formula & system & functional & remark & result \\
\hline
gas-phase reaction Ru(CO)4(PH3) → Ru(CO)4 + PH3 & - & CCSD(T)//PBE0-D3(BJ) & - & BDE at 298 K 120.1 kJ mol⁻¹ \\
initially clean bixbyite In$_2$O$_3$(111) with 5.1 O atoms per nm² each replaced by 2 Cl & 1.78 nm² cell & RPBE//r2SCAN+rVV10 & a rebuilt layer, which a real surface needn't reach & shift of the vacuum level from the unmodified surface, relative to the potential deep in the slab 1.72 eV \\
Co(CO)(NO)(ads) on CoAl(110) with Al/Co termination & - & rev-vdW-DF2 & - & intramolecular C–O bond length of the adsorbed species 1.25 Å; intramolecular Co–N bond length of the adsorbed species 1.74 Å; intramolecular N–O bond length of the adsorbed species 1.21 Å \\
bcc W(110) / 4 atomic planes of bcc Ta(110) / fcc Cu(111) junction & listed from the bottom up, matched at 7:7:9 surface cells, strained by up to 3.8%, each crystal's close-packed rows turned from the last one's by 0° then 6° & LAK + Landauer transport & the same calculation in r2SCAN missed its lab check on sharp joins of pure metals; an idealized interface & Sharvin-corrected specific resistance 4.61 fΩ m²; average electron reflection coefficient, incident from the bottom W 74.8 %; ⟨R⟩ for electrons impinging from the top Cu lead 84.5 %; specific Landauer conductance (per unit area) 0.1726 ×10¹⁵ S/m² \\
gaseous 1-C4H8⁺ & doublet, cation of: 1-butene & ωB97X-D3(BJ) & - & least positive Hirshfeld partial charge among the CH$_2$ groups 0.20 e; max. signed Hirshfeld charge on one CH$_2$ group 0.40 e; Hirshfeld group charge of CH 0.27 e; Hirshfeld group charge of CH$_3$ 0.13 e; min. Hirshfeld spin on one CH$_2$ group 0.13; max Hirshfeld ρ$_{spin}$ on one CH$_2$ group 0.56 \\
a 5-atom Mo cluster on Rh(111) & lowest form found, unreacted with the surface & DFT-PBEsol & the same calculation in r2SCAN+rVV10 missed its lab check & E$_b$/n relative to isolated adatoms (positive = attractive) 0.45 eV; per-atom energy with the bulk metal as zero 1.00 eV; per-atom atomisation energy of the adsorbed cluster into gas-phase atoms, leaving the clean slab 6.12 eV; E_3 + E_2 − E$_N$ (adsorbed clusters, N the total number of atoms) 1.17 eV \\
the reaction SiClOC(CH3)(CHC(CH3)(O))* → acac* + SiCl* on Ni/Si-terminated NiSi(010) (axes b < a < c) & acac: acetylacetonate & harmonic transition-state theory on r2SCAN+rVV10//rev-vdW-DF2 & the same calculation in rev-vdW-DF2 missed its lab check on barriers & log10 k$_f$(200 °C) in s⁻¹ 8.5; log10 k$_f$(300 °C) in s⁻¹ 9.4; log10 k$_f$(400 °C) in s⁻¹ 10.0; log10 of the backward rate constant in site⁻¹ s⁻¹ at 300 °C and unit coverages 6.0 \\
Sc dopant on the Zr site at the 180° (010) domain wall in orthorhombic Pca2_1 ZrO$_2$ & with the tetragonal pattern kept and the polar layers in register, charge -1, defect at (0, 0, 0) of the non-polar parent's cell, one defect per 54 Å² of wall & r2SCAN+rVV10 & not checked against measurements; the wall slides freely from some places; uncorrected for its images' field, which can attract the wall & binding energy between defect and domain wall, E$_b$ > 0 for attraction -0.002 eV \\
hafnon (hafnium silicate) & O vacancy defect ($\mathrm{Vac_{O}}$), charge -1, spin 1/2, about Cs symmetry, nucleus: Si with 3 O at 1.69 Å, 2.91 Å from the atom with the most spin & hybrid DFT (HSE06) & this charge is never the stable one; the isotropic part lacks core polarization & smallest-magnitude principal value of the ²⁹Si hyperfine tensor 0.74 MHz; intermediate-magnitude principal value of the ²⁹Si hyperfine tensor 8.12 MHz; largest-magnitude principal component of A(²⁹Si) -18.3 MHz \\
5-layer stack of WSe2 in AbA BaB CbC BaB AbA stacking & sites lettered from the bottom, anions in capitals & rev-vdW-DF2 & not checked against measurements & valence band edge referenced to the upper vacuum level -5.107 eV; E$_{CBM}$ − E$_{vac}$ (top side) -4.055 eV \\
In-doped 3C-SiC (F-43m, 7.6×10²⁰ cm⁻³, 1.56% of C sites substituted) & periodic array of neutral dopants, at the undoped r2SCAN lattice, no spin-orbit coupling & LAK on r2SCAN geometries & not checked against measurements & In share of the CB edge 2.4 %; energy of the minority-spin conduction band edge relative to the majority-spin edge 0.009 eV \\
HfF$_4$(100) & reaction Hf(hfac)2* + F* + Hhfac(g) → Hf(hfac)3* + HF(g) at a top Hf atom (originally bonded to 6 F), 1.52 nm² cell & RPBE//r2SCAN+rVV10 & not checked against measurements; a state may be metastable; crowded by its periodic images & ligand-uptake reaction energy 2.77 eV \\
iridium cluster (n = 3) on a bare GaN(10$\bar{1}$0) substrate & unreacted with the surface & rev-vdW-DF2 & the same calculation in r2SCAN+rVV10 missed its lab check & energy of the heaped or upright form less the flat-lying form 1.25 eV \\
fluorine-on-oxygen substitutional defect in amorphous indium-gallium-zinc oxide (In:Ga:Zn molar ratio of 5:1:6) & at an O site originally bonded to Zn at 2.02 Å, Zn at 2.03 Å, In at 2.17 Å, In at 2.19 Å, Fermi level at the conduction band minimum, against ½F2 and ½O2 & DFT (r2SCAN) & a learned potential made the glass; not checked against measurements; one site in one model; in a larger cell the conduction band may take its electrons & formation energy at charge -1 0.19 eV \\
gaseous SnMe3(NHtBu) & name: (tert-butylamido)trimethyltin & ωB97M-V//ωB97X-D3(BJ) & the ion is at best metastable & residual weight of the relaxed anion's extra-electron orbital after projecting out the occupied free-atom shells 7 %; RMS radius of the excess-electron orbital in the relaxed anion 2.5 Å \\
amorphous Si$_3$N$_4$ with surface densities of 4.3 NH$_2$ and 4.3 NH per nm² & reaction C2H7ClNSi* + H* → C2H8ClNSi at a full inhibitor layer of dichlorodimethylsilane (bound by SiMe2Cl2 + H* → SiC2H6Cl* + HCl; 2.6 per nm²), 1.16 nm² cell & HSE06-D3(BJ)//r2SCAN+rVV10 & r2SCAN+rVV10 missed its lab check on layers' densities and losses; its edge-sharing tetrahedra may be unusually reactive; one patch of a glass that a learned potential made; the products lie above the transition state; the slab has a lower form & energy barrier 2.40 eV \\